Calculated properties

Q: What does r2SCAN+rVV10 give for the etch step (*Si)3Si(CH3) + HF(g) + HF(g) → (*Si)3SiF + CH4(g) + HF(g) (HF replacing CH3, with a second HF as the proton's relay) on CH3-functionalized silicon (111) with a single Si-CH3 bond at each outermost atom (1.15 nm² slab model) (remark: its k-points omit Γ, so the gap may be too wide)?
A: The lowest unoccupied level of the slab (after the step, with any gaseous product gone, relative to vacuum) is -2.92 eV.